Simulation summary

Formula & Space group & Functional & Result \\
\hline
LiCaSb & Pnma, no. 62 & r2SCAN+rVV10 & theoretical density 3.86 g/cm³; energy relative to competing phases -89 meV per atom; cohesive energy E$_c$ 3.32 eV per atom \\
MgVCrCuZnSn & R-3m, no. 166 & DFT (r2SCAN) & theoretical density 6.29 g/cm³; energy relative to competing phases 85 meV per atom; cohesive energy E$_c$ 3.15 eV per atom; DOS at the Fermi level 0.40 per eV per atom \\